r2SCAN with HSE06 band edges run on Al7BN8 (Cm), W dopant on an Al site (W(Al)), ordered-alloy cell, site 4b, N coordination number 4, mean interatomic distance to these N atoms 1.90 Å (remark: such peaks were too low in GaN) finished: emission peak if radiative (hole capture at charge +1) = 1.63 eV
r2SCAN-D4/SMD//B3LYP-D4 run on Si–Ge oxidation by ClO⁻(aq) in SiGe modeled as the Si(GeH3)(OH)2-GeH3 cluster, stepwise oxidation mechanism, 3 additional explicit waters, etchant concentration 1 mol/L (remark: this method missed its lab check) finished: Gibbs energy of the reactant complex relative to the separated reactants (25 °C) = 6.7 kJ/mol, Gibbs energy of the intermediate relative to the separated reactants (adduct, 25 °C) = 20.6 kJ/mol, Gibbs energy of the second transition state relative to the separated reactants (Ge-O forms, Si-Ge breaks and O-Cl breaks, 25 °C) = 17.0 kJ/mol, Gibbs energy of the product complex relative to the separated reactants (25 °C) = -433.7 kJ/mol
DFT-r2SCAN run on polar o-Hf0.5Zr0.5O2 with 18.8% of the cations replaced by Sm and 4.69% of the O sites left vacant as compensation, no applied stress, one SQS realization with cell contents Hf13Zr13Sm6O61 (remark: not checked against measurements; the polar phase is strongly distorted; a more distorted form of the stress-free polar phase is lower) finished: Hill bulk modulus = 191 GPa, Hill shear modulus = 80 GPa
ωB97M-V/SMD//B3LYP-D4 run on second intermediate in the aqueous cleavage of the Si-O bond of Si(CH=CH2)(OH)2-OSiH3 (a cluster model of a low-k film or a silane's monolayer) by HF with H3O⁺, 3 further explicit waters, etchant at 1 mol/L, its parts already together, associative path; at this point: adduct finished: Si-O Wiberg bond order (bond to the leaving group) = 0.35, intrinsic atomic orbital charge on the central Si = 1.81 e, intrinsic atomic orbital charge on the leaving O = -0.85 e, Si-F Wiberg bond order (new bond) = 0.52
DFT-r2SCAN run on gallium monoarsenide (F-43m), uniaxial tension along [100] superimposed on a constant hydrostatic tensile stress of 2 GPa, other stress components relaxed, stress and strain relative to the hydrostatic state finished: true tensile stress (at 1% tensile strain) = 0.85 GPa, true tensile stress (at 2.5% tensile strain) = 2.16 GPa, true tensile stress (at 5% tensile strain) = 4.37 GPa, true tensile stress (at 7.5% tensile strain) = 6.60 GPa, true tensile stress (at 10% tensile strain) = 8.78 GPa, true tensile stress (at 12.5% tensile strain) = 10.9 GPa
PBEsol on rescaled r2SCAN geometries run on iridium (Fm-3m), free-standing (110) nanofilm (thickness 0.95 nm), 7 ML, T = 300 K, I ∥ [1-10] (remark: not checked against measurements) finished: ballistic conductance per width (Fermi level shifted by -0.2 eV) = 20.1 G₀/nm, ballistic conductance per width (Fermi level shifted by -0.1 eV) = 20.7 G₀/nm, ballistic conductance per width (Fermi level shifted by +0.1 eV) = 19.0 G₀/nm, ballistic conductance per width (Fermi level shifted by +0.2 eV) = 19.5 G₀/nm
r2SCAN with HSE06 band edges run on 3C-carborundum, Na dopant on a Si site (Na(Si)) (remark: such peaks were too low in GaN) finished: emission peak if radiative (hole capture at charge -1) = 1.49 eV
HSE06 on r2SCAN geometries run on low-density non-crystalline InGaZnO4 (mass density 5.24 g/cm³), In atom (neighbours O at 2.05, 2.08, 2.19, 2.19 and 2.20 Å; nearest metal Zn at 3.03 Å; 4.69 Å from the defect) at an O vacancy (charge +1; the missing O was bonded to 2 Ga and 1 Zn; nearest metals Ga at 1.8 Å, Zn at 2.1 Å, Ga at 2.5 Å, In at 3.4 Å and In at 3.7 Å) (remark: a learned potential made the glass; this form is never the stable one in HSE06) finished: net s spin on the atom (in its PAW sphere) = 0.001 electrons, net p spin on the atom (in its PAW sphere) = 0.000 electrons, net d spin on the atom (in its PAW sphere) = 0.001 electrons
transition-state theory on r2SCAN+rVV10 run on SiO2 in the amorphous state, reaction Si-O + HBr → Si-Br + H-O of one molecule with one Si-O bond, single reaction site picked for a low TS: breaking bond 1.64 Å, first shell of attacked Si 4 O, first shell of leaving O 2 Si, angle at leaving atom 128° (remark: not checked against measurements; a learned potential made the glass; rough, as the saddle's unstable mode wasn't resolved; no tunnelling or back reaction) finished: log10 of the prefactor in s⁻¹ (including the zero-point term, 25 °C) = 10.9, log10 of the rate constant in s⁻¹ (once the molecule is beside the bond, 400 °C) = 4.4, log10 of the rate per bond in s⁻¹ (in equilibrium with the gas at 1 bar, 400 °C) = -0.1, log10 of the prefactor in s⁻¹ (including the zero-point term, 400 °C) = 11.2, log10 of the rate constant in s⁻¹ (once the molecule is beside the bond, 900 °C) = 7.3, log10 of the rate per bond in s⁻¹ (in equilibrium with the gas at 1 bar, 900 °C) = 2.1
r2SCAN+rVV10//rev-vdW-DF2 run on RuO4 on O-precovered Ru(10-15) (8.9 O/nm²), A = 1.35 nm² (remark: the same calculation in rev-vdW-DF2 missed its lab check on clean surfaces; the layer rearranges into a higher form than its reference, and a lower one may exist; it may split as it lands; the search may have missed a lower arrangement of the layer) finished: change in adsorption energy from the clean surface (positive if weaker) = 2.90 eV
rev-vdW-DF2 run on the sublimation Al2(C2H7N2)2(Me)4(s) → Al2(C2H7N2)2(Me)4(g) (C2H7N2 has SMILES CN(C)[NH-]), molecular crystal, space group P-1, 1 formula unit per primitive cell, hypothetical packing copied from the Ga analogue (remark: this method missed its lab check on differences between like compounds; this functional's sublimation energies depend on the pseudopotentials) finished: static sublimation energy (no vibrations) = 105.3 kJ/mol, sublimation enthalpy at 298 K = 99.6 kJ/mol, energy to separate the crystal into unrelaxed molecules = 109.4 kJ/mol, energy change of a free molecule on relaxing from its shape in the crystal = -4.1 kJ/mol
r2SCAN+rVV10 run on a free-standing (100) film of 6 cation layers cut from polar orthorhombic (Pca21) ZrO2, polar axis c, with 2 × (O replaced by NH) on each face per 26 Å² cell (remark: not checked against measurements; sensitive to the arrangement of H; the k-mesh can miss a band edge) finished: ionisation energy (mean of both faces) = 5.50 eV, electron affinity (mean of both faces) = 2.19 eV, calculated band gap (counting any surface states) = 3.31 eV
r2SCAN+rVV10 run on an N dangling bond (backed by two Si) near the interface of Si4O5N2 on Si(001), 3.7 Å into the amorphous Si4O5N2 from interface 2, total charge 0, reaction: N-H + H′2 → N-H′ + HH′ (remark: one path at one site in one model; not checked against measurements) finished: energy of the initial state relative to the neutral passivated site alone and H2 in the gas = -0.13 eV, energy of the transition state relative to the neutral passivated site alone and H2 in the gas = 3.13 eV, energy of the final state relative to the neutral passivated site alone and H2 in the gas = 0.00 eV
DD-PBE0 on HSE06 geometries run on diamond cubic elemental silicon, S–Al complex (S(Si)–Al(Si)), charge 0, spin 1/2, about Cs symmetry, nucleus: Al with 3 Si at 2.41 to 2.42 Å and 1 S at 2.43 Å, part of the defect, 4.07 Å from the atom with the most spin (remark: the isotropic part lacks core polarization) finished: isotropic ²⁷Al hyperfine coupling a = 0.70 MHz, axial ²⁷Al hyperfine coupling b (A∥ = a + 2b) = 1.22 MHz
DFT-r2SCAN run on substitutional F at the O site in a-InGaZnO with In:Ga:Zn = 4:1:1, +1 charge state, F as fluoride coordinated to three In atoms at 2.18, 2.18 and 2.20 Å (remark: a learned potential made the glass) finished: highest harmonic wavenumber of the defect's atoms, with the host held = 410 cm-1, Bader charge of that F = -0.79 e
a collision-limit estimate on CCSD(T)//PBE0-D3(BJ) run on the gas-phase reaction SnCl4(thf) → SnCl4 + THF, thf: tetrahydrofuran (remark: not checked against measurements) finished: log10 of an upper bound on the high-pressure rate constant in s⁻¹ (200 °C) = 12.3
scalar-relativistic r2SCAN run on Tc–Lu pair (neutral atoms, isolated), lowest-energy state found, separate α and β spatial orbitals finished: expectation value of S² (0.35 Å apart) = 2.01, expectation value of S² (0.4 Å apart) = 1.01, expectation value of S² (0.45 Å apart) = 0.00, expectation value of S² (0.5 Å apart) = 0.00, expectation value of S² (0.6 Å apart) = 0.00, expectation value of S² (0.7 Å apart) = 0.00
HISS run on O-vacancy complex with 2 N in place of 2 neighboring O, near the interface between amorphous HfO2 and the amorphous InGaZn4O7 beneath it, 0.2 angstroms inside the HfO2 (amorphous) from interface 1 (remark: one site in one model; shallow levels aren't counted; the defect moves or rebonds away from this site) finished: stable charge with the Fermi level at the VBM of amorphous InGaZn4O7 = 4 e, stable charge with the Fermi level at the CBM of amorphous InGaZn4O7 = 0.00 e
DFT-r2SCAN run on P_Si substitutional defect at the coincidence-site-lattice interface of Si-terminated CoSi2(111) with β-phase Si3N4(0001), energetically preferred site, 0.49 nm² of interface per solute atom, 4:1 surface cells matched at 0°, mismatch strain of -1.2% and -1.2% taken up by Si3N4 (remark: an idealized interface, with no sites tried inside the Si3N4) finished: shortest P-Co distance from the solute = 2.24 Å, shortest P-Si distance from the solute = 2.73 Å, Bader charge of the P solute = -0.38 e, Voronoi volume of the P solute = 13.9 Å³
r2SCAN-D4//ωB97X-D3(BJ) run on dissociative electron capture by gaseous ZnCl2(C2H4) to give ZnCl(C2H4) + Cl⁻ (remark: not checked against measurements) finished: thermochemical threshold energy at 0 K = 0.47 eV
r2SCAN+rVV10 run on HfO2 in the amorphous state, reaction Hf-O + H2 → Hf-H + H-O of one molecule with one Hf-O bond, FS of the reaction at a single 2.35 Å bond chosen for low ETS, 6 O around the attacked Hf and 3 Hf around the leaving O, its other bonds at 101° and 139° to this one (remark: a learned potential made the glass; other bonds change too) finished: Bader charge of the attacked Hf = 2.57 e, Bader charge of the leaving O = -1.32 e, Bader charge of the molecule's attacking H = -0.55 e, Bader charge of the transferred H = 0.64 e
r2SCAN+rVV10 run on lone Mo adatom on the Si-alloyed W(110) surface, with Si in 25% of top-layer sites (remark: the added element's arrangement is assumed) finished: distance to the nearest W atom (at the easiest hop's saddle) = 2.38 Å, height above the clean surface's outermost atom (at the easiest hop's saddle) = 1.84 Å, Bader charge (at the easiest hop's saddle) = 0.03 e, magnitude of its Hirshfeld spin moment (at the easiest hop's saddle) = 0.59 μB
DFT-HSE06 run on bixbyite diindium trioxide (Ia-3), Cu dopant on an In site (Cu(In)), charge -1, spin 1/2, on the In site with 6 O at a mean 2.19 Å, about C2 symmetry, nucleus: In with 6 O at 2.13 to 2.23 Å, 3.72 Å from the atom with the most spin, mean of 2 alike (remark: the isotropic part lacks core polarization) finished: isotropic ¹¹⁵In hyperfine coupling a = -3.81 MHz, axial ¹¹⁵In hyperfine coupling b (A∥ = a + 2b) = 1.12 MHz
optB88-vdW on rev-vdW-DF2 geometries run on adsorbate-free Mo(110) surface, ordered monolayer of the alkyne C20H38 (R-C≡CH → RCC* + ½ H2, R = octadecyl), 4.77 molecules/nm², 1 per cell (remark: not checked against measurements) finished: reaction energy per molecule (from the uncoated surface and the gas, negative if favourable) = -5.28 eV